Simulation summary

Task: estimate the r2SCAN ΔSCF on r2SCAN+rVV10 geometries result for a surface Ti atom (bonded to 5 N, and to O of the adsorbate; 0.3 Å above the adsorbate-free surface's top heavy atom; one of 4 alike) beside intact adsorbed RuO4 on bare TiN(100) (coverage 0.86 per nm²) (remark: its lab check passed, but had no case like this; partly dissociated, with a bond stretched by over 18%).
Answer: core-level Ti 2p3/2 binding-energy shift (relative to the substrate's own line) 0.53 eV, initial-state part of the Ti 2p3/2 shift (relative to the substrate's own line) 0.05 eV and final-state (screening) part of the Ti 2p3/2 shift (relative to the substrate's own line) 0.48 eV

Q: What does rev-vdW-DF2 give for a 3-atom Ni cluster on monolayer WSe2 (unreacted with the surface) (remark: the same calculation in r2SCAN+rVV10 missed its lab check; rests on an intact structure that is metastable against reacting with the surface; the flat form isn't level)?
A: The energy of the heaped or upright form less the flat-lying form is 0.55 eV.